DFT results

substrate-free ZrO2 film with a thickness of 8 cation layers, cut parallel to the (001) plane of the polar Pca21 crystal, c as polar axis, positive polar surface functionalized with OH⁻ and negative one with H⁺, areal density 1 per 27 Å² each | one-shot HSE06 on r2SCAN+rVV10 orbitals and geometries (remark: not checked against measurements; rough, as the bare film leaves this phase) | reaction energy ΔE per +/− charge pair deposited on the surfaces of the adsorbate-free slab, with H2O as reactant (negative if downhill) -0.112 eV
substrate-free Hf0.5Zr0.5O2 film with a thickness of 4 cation layers, cut parallel to the (011) plane of the polar Pca21 crystal, polarization along the c axis, alternating Hf/Zr layers, OH⁻ added to the positive side and H⁺ to the negative side, 1 of each per 37 Å² surface cell | PBEsol on r2SCAN+rVV10 geometries (remark: not checked against measurements; the bare film is only metastable) | reaction energy ΔE per +/− charge pair deposited on the surfaces of the adsorbate-free slab, with H2O as reactant (negative if downhill) -3.162 eV
substrate-free HfO2 film with a thickness of 12 cation layers, cut parallel to the (011) plane of the polar Pca21 crystal, P ∥ c, F⁻(ads) on the P+ face and substitutional F_O on the P− face, 1 of each per 37 Å² cell | LDA on r2SCAN+rVV10 geometries (remark: not checked against measurements; the bare film is only metastable) | energy change ΔE on adding charges to the faces of the bare film by uptake of HF and loss of H2O (per pair, negative when favoured) -4.652 eV